DFT results

LDA gives ordered YTe0.75Se1.25 in Fmm2, no. 42 an energy of formation of -1.49 eV per atom.
MACE-MPA-0 (machine-learned potential) predicts that BaCu2O2 in I41/amd, no. 141 has an energy of formation of -1.43 eV per atom.